Computed values

[r²SCAN] Cu4CdZnSn2S8 (P-42m): average volume per atom = 20.5 Å³/atom
[r²SCAN with the coupling to phonons] Zr3Nb2Os3 (P63/mcm): electronic heat capacity coefficient γel (r2SCAN functional) = 26.12 mJ/(mol K²)
[HSE06 with spin-orbit coupling] monoclinic WO2 (P21/c): energy gap Eg from HSE06 with spin-orbit interaction = 0.00 eV, signed inversion gap at the HSE06 level (positive if normal, negative if inverted) = 0.49 eV, topologically nontrivial band gap calculated with HSE06 = 0.00 eV
[r²SCAN+rVV10] orthorhombic GeS (Pnma): ΔHf = -0.28 eV/atom [experiment: formation enthalpy -69 kJ/mol (298 K)]
[rev-vdW-DF2] tetragonal Nb2S (P4/mmm, No. 123): ρ = 7.13 g cm⁻³, decomposition energy (negative if stable) = 58 meV atom⁻¹, total density of states (TDOS) at EF = 0.61 per eV per atom
[HSE06] trigonal AlYN2 (P3_121, No. 152): calculated band gap = 4.46 eV
[r²SCAN+rVV10] GaAlSb2 (I-42d), temperature: 300: lattice contribution to the c-axis thermal conductivity at 300 K from Boltzmann transport theory at the r2SCAN level = 40.12 W/m·K
[r²SCAN] MgFeGe (P4/nmm): ΔHf = -0.17 eV/atom
[r²SCAN+U] monoclinic WAlO4 (C2/m, No. 12), temperature: 300, grain: 20: largest eigenvalue of κ_lat (r2SCAN+U, phonon BTE, T = 300 K) = 44.45 W/m·K, average κL at 300 K without isotope scattering (r2SCAN+U, phonon BTE) = 32.64 W/m·K, relative weight of four-phonon processes in the scattering of heat-conducting phonons at 300 K (r2SCAN+U Boltzmann transport) = 2.0 %, MFP above which phonons contribute half of κL at 300 K from the Boltzmann transport equation with r²SCAN+U = 69.9 nm, lattice thermal conductivity along the a axis at 300 K from the Boltzmann transport equation with r2SCAN+U = 24.98 W/m·K, r2SCAN+U phonon thermal conductivity in the b direction at 300 K from the Boltzmann transport equation = 44.45 W/m·K
[HSE06+D3] rhombohedral MgCu2Te2 (R-3m, No. 166): calculated band gap = 1.54 eV
[HSEsol] triclinic AlHg4Tl2Br4Cl5 (P1, No. 1): average volume per atom = 32.9 Å³/atom
[r²SCAN] cubic GeSi4S6 (F-43m, No. 216): shear modulus = 27 GPa, Young modulus = 66 GPa